am-SiO₂ with a surface concentration of 4.1 Si-CH₃ moieties per nm², C atom (in a molecule with no bond to the surface; bonded to 2 C and 2 Co) of intact adsorbed dicobalt hexacarbonyl tert-butylacetylene, coverage 0.69 per nm²
functional: r²SCAN on r²SCAN+rVV10 geometries
remark: one small patch, and a learned potential made the glass
ground-state Bader charge of C: -0.31 e
Bader atomic charge q(C) in the core-hole final state, hole charge counted: -1.19 e
Bader electron gain ΔN of the adsorbate in response to core ionization (overestimates the transferred charge): 0.04